Calculated properties

Q: What does r2SCAN give for ZrCaO3 (space group R-3)?
A: The isochoric specific heat at 298 K is 0.547 J/(g K).

Task: estimate the PBEsol+SOC result for LaTe3 (space group Cmcm).
Answer: plasma energy (a) 6.7 eV, plasma energy (b) 0.41 eV and plasma energy (c) 6.6 eV

Q: What does r2SCAN give for ZnPt5As (space group P4/mmm)?
A: The resistivity at 300 K (a) is 25 μΩ cm and the resistivity at 300 K (c) is 24 μΩ cm.

Q: What does r2SCAN+U give for BaMnS2O8 (space group R-3) (absolute temperature 300 K)?
A: The lattice thermal conductivity (a) is 2.2 W/(m K), the lattice thermal conductivity (b) is 2.2 W/(m K) and the lattice thermal conductivity (c) is 1.7 W/(m K).

Q: What does r2SCAN give for KZn4B3O9 (space group P2/c)?
A: The nearest neighbours (B–O) is 1.34 Å, the nearest neighbours (Zn–O) is 1.90 Å and the nearest neighbours (K–O) is 2.84 Å.

Q: What does r2SCAN+rVV10 give for GaInZnTeSe3 (space group P1) (absolute temperature 300 K)?
A: The lattice thermal conductivity (a) is 4.9 W/(m K), the lattice thermal conductivity (b) is 5.1 W/(m K) and the lattice thermal conductivity (c) is 6.4 W/(m K).

Task: estimate the r2SCAN result for η-Sn4Au (space group Ccce).
Answer: mean on site force constant (Au) 71 N/m and mean on site force constant (Sn) 59 N/m

Task: estimate the r2SCAN result for CsNa2Be6(BO3)5 (space group C2).
Answer: rms displacement along one axis at 298 K (Cs) 0.174 Å, rms displacement along one axis at 298 K (Na) 0.123 Å, rms displacement along one axis at 298 K (Be) 0.083 Å, rms displacement along one axis at 298 K (B) 0.085 Å and rms displacement along one axis at 298 K (O) 0.107 Å

Task: estimate the r2SCAN+U and HSE06 result for CoNiP2O7 (space group C2) (remark: signs depend on the cell's orientation).
Answer: piezoelectric strain coefficient (d34) -3.1 pC/N and piezoelectric strain coefficient (d36) -18.7 pC/N

Q: What does r2SCAN give for Ag2Se (space group Pnma)?
A: The rms displacement along one axis at 298 K (Ag) is 0.159 Å and the rms displacement along one axis at 298 K (Se) is 0.128 Å.

Task: estimate the r2SCAN result for Cu3O2F2 (space group P2_1/c).
Answer: vibrational free energy (50 K) 55 meV/atom, vibrational free energy (100 K) 53 meV/atom, vibrational free energy (200 K) 41 meV/atom, vibrational free energy (298 K) 21 meV/atom, vibrational free energy (600 K) -78 meV/atom and vibrational free energy (1000 K) -267 meV/atom

Q: What does HSE06+SOC give for free holes in TlNaK2F6 (space group Fm-3m) (remark: The holes are so heavy that they may hop rather than move in bands, which the calculation assumes)?
A: The Seebeck coefficient at 900 K (doping 1e+18 per cm³) is 926 μV/K, the Seebeck coefficient at 900 K (doping 1e+19 per cm³) is 727 μV/K, the Seebeck coefficient at 900 K (doping 1e+20 per cm³) is 529 μV/K and the Seebeck coefficient at 900 K (doping 1e+21 per cm³) is 329 μV/K.

Task: estimate the r2SCAN result for Bi2O3 (space group P6_3mc).
Answer: calculated least direct gap 2.20 eV and calculated band gap with spin-orbit coupling 1.82 eV
In the lab, Bi2O3 (β) shows a band gap of 2.75 eV (powder, particles about 150 nm). In the lab, Bi2O3 (β, tetragonal, P-421c) shows a band gap of 2.58 eV.

Q: What does HSE06+SOC give for Sr3GeO (space group Imma)?
A: The undoped conductivity over relaxation time (a, 300 K) is 1.6e-05 ×10¹⁸ per Ω m s, the undoped conductivity over relaxation time (a, 600 K) is 0.013 ×10¹⁸ per Ω m s, the undoped conductivity over relaxation time (a, 900 K) is 0.16 ×10¹⁸ per Ω m s, the undoped conductivity over relaxation time (b, 300 K) is 1.4e-05 ×10¹⁸ per Ω m s, the undoped conductivity over relaxation time (b, 600 K) is 0.012 ×10¹⁸ per Ω m s and the undoped conductivity over relaxation time (b, 900 K) is 0.15 ×10¹⁸ per Ω m s.

Task: estimate the r2SCAN+SOC result for electron carriers in TiBa2Se4 (space group P2_1/m).
Answer: Seebeck coefficient at 900 K (doping 1e+18 per cm³) -748 μV/K, Seebeck coefficient at 900 K (doping 1e+19 per cm³) -550 μV/K, Seebeck coefficient at 900 K (doping 1e+20 per cm³) -353 μV/K and Seebeck coefficient at 900 K (doping 1e+21 per cm³) -167 μV/K

Q: What does r2SCAN give for K2UO4 (space group I4/mmm)?
A: The highest phonon frequency is 798 cm-1 and the highest longitudinal phonon frequency at gamma is 782 cm-1.

Q: What does r2SCAN+SOC give for free holes in WCu2O4 (space group P-1) (remark: The undoped crystal's own electrons and holes change the coefficient by 10 μV/K or more up to 10¹⁹ per cm³ at 900 K, and the second set's often at heavier doping and lower temperature too. Those values, of which some even have their sign reversed, hang on the gap, and on giving electrons and holes the same relaxation time. r2SCAN usually makes a gap too narrow. HSE06 gives these bands a gap of 2.29 eV; The holes are so heavy that they may hop rather than move in bands, which the calculation assumes)?
A: The Seebeck coefficient at 600 K (doping 1e+18 per cm³) is 770 μV/K, the Seebeck coefficient at 600 K (doping 1e+19 per cm³) is 572 μV/K, the Seebeck coefficient at 600 K (doping 1e+20 per cm³) is 373 μV/K and the Seebeck coefficient at 600 K (doping 1e+21 per cm³) is 173 μV/K.

Task: estimate the r2SCAN+rVV10 and r2SCAN result for AuPS4 (space group P-1).
Answer: electron Frohlich coupling 0.430, electron polaron binding 21 meV, electron polaron mass 0.90 m_e, hole Frohlich coupling 0.519, hole polaron binding 26 meV and hole polaron mass 1.4 m_e

Task: estimate the r2SCAN+SOC result for free holes in AlPt2Zr2Sb (space group I-42d) (remark: The undoped crystal's own electrons and holes change the coefficient by 10 μV/K or more up to 10¹⁸ per cm³ at 900 K, and the second set's often at heavier doping and lower temperature too. Those values hang on the gap, and on giving electrons and holes the same relaxation time. HSE06 gives these bands a gap of 1.33 eV).
Answer: Seebeck coefficient at 900 K (doping 1e+18 per cm³) 380 μV/K, Seebeck coefficient at 900 K (doping 1e+19 per cm³) 551 μV/K, Seebeck coefficient at 900 K (doping 1e+20 per cm³) 360 μV/K and Seebeck coefficient at 900 K (doping 1e+21 per cm³) 170 μV/K

Task: estimate the r2SCAN+SOC result for holes in Na2CaP2O7 (space group P-1) (remark: The holes are so heavy that they may hop rather than move in bands, which the calculation assumes).
Answer: Seebeck coefficient at 600 K (doping 1e+18 per cm³) 864 μV/K, Seebeck coefficient at 600 K (doping 1e+19 per cm³) 665 μV/K, Seebeck coefficient at 600 K (doping 1e+20 per cm³) 467 μV/K and Seebeck coefficient at 600 K (doping 1e+21 per cm³) 267 μV/K

Q: What does r2SCAN give for Y2HfO5 (space group Pnma)?
A: The highest phonon frequency is 853 cm-1, the highest longitudinal phonon frequency at gamma is 771 cm-1, the mean phonon frequency is 325 cm-1, the Debye temperature of the mean phonon frequency is 624 K, the widest phonon gap is 0 cm-1 and the zero point energy is 60.5 meV/atom.

Task: estimate the r2SCAN result for CaPd(BO3)2 (space group R-3) (at 600 K).
Answer: median speed (heat carriers along the worst direction) 2.5 km/s and median lifetime (heat carriers along the worst direction) 7.6 ps

Task: estimate the r2SCAN result for α-GaO(OH) (space group Pnma).
Answer: calculated band gap 4.3 eV
Experiment gives GaO(OH) (α, Pnma) an optical gap of 5.27 eV (direct allowed transition, sol-gel dip-coated film on quartz, UV-VIS absorption).

Q: What does r2SCAN and HSE06 give for Ru4MgSr10O20 (space group I4/m)?
A: The highest polar longitudinal frequency is 770 cm-1.

Q: What does r2SCAN+rVV10 give for ordered ZrSe0.5S1.5 (space group Pmn2_1) (absolute temperature 300 K)?
A: The median speed (heat carriers along the worst direction) is 1.6 km/s and the median lifetime (heat carriers along the worst direction) is 47 ps.

Task: estimate the r2SCAN+SOC result for 2H-SnS2 (space group P-3m1).
Answer: undoped conductivity over relaxation time (a, 900 K) 0.00074 ×10¹⁸ per Ω m s and undoped conductivity over relaxation time (c, 900 K) 0.00042 ×10¹⁸ per Ω m s

Q: What does r2SCAN give for GeB3 (space group Imma)?
A: The mean phonon frequency (Ge) is 204 cm-1 and the mean phonon frequency (B) is 698 cm-1.

Q: What does r2SCAN and r2SCAN+rVV10 give for Ga2Sr3As4 (space group C2/c)?
A: The static dielectric constant is 17.

Q: What does r2SCAN+U give for SnMn2ZnO6 (space group R3)?
A: The vibrational free energy (50 K) is 65 meV/atom, the vibrational free energy (100 K) is 64 meV/atom, the vibrational free energy (200 K) is 55 meV/atom, the vibrational free energy (298 K) is 40 meV/atom, the vibrational free energy (600 K) is -45 meV/atom and the vibrational free energy (1000 K) is -212 meV/atom.

Q: What does r2SCAN give for MgB2O4 (space group Pbcn) (absolute temperature 600 K)?
A: The frequency below which heat is carried in 100 nm grains (50%) is 348 cm-1 and the frequency below which heat is carried in 100 nm grains (90%) is 930 cm-1.

Q: What does r2SCAN give for fergusonite NbYO4 (space group C2/c) (absolute temperature 300 K)?
A: The lattice thermal conductivity (a) is 5.5 W/(m K), the lattice thermal conductivity (b) is 4.0 W/(m K) and the lattice thermal conductivity (c) is 5.5 W/(m K).

Task: estimate the r2SCAN+SOC result for electron carriers in HfGeTe4 (space group Cmc2_1) (remark: The undoped crystal's own electrons and holes change the coefficient by 10 μV/K or more up to 10¹⁸ per cm³ at 600 K and up to 10¹⁹ at 900 K, and the second set's often at heavier doping and lower temperature too. Those values hang on the gap, and on giving electrons and holes the same relaxation time. r2SCAN usually makes a gap too narrow. HSE06 gives these bands a gap of 0.64 eV).
Answer: Seebeck coefficient at 300 K (doping 1e+18 per cm³) -468 μV/K, Seebeck coefficient at 300 K (doping 1e+19 per cm³) -278 μV/K, Seebeck coefficient at 300 K (doping 1e+20 per cm³) -127 μV/K and Seebeck coefficient at 300 K (doping 1e+21 per cm³) -33 μV/K